cubic GaAs, O_As defect, charge 0, spin 1/2, about C3v symmetry, nucleus: As with 4 Ga at 2.45 to 2.46 Å, 6.21 Å from the atom with the most spin, mean of 3 alike
functional: DD-PBE0 on HSE06 geometries
remark: this charge is never the stable one; the isotropic part lacks core polarization
⁷⁵As isotropic hyperfine coupling constant a_iso: 53.1 MHz
⁷⁵As anisotropic hyperfine constant b (A∥ = a + 2b): 5.37 MHz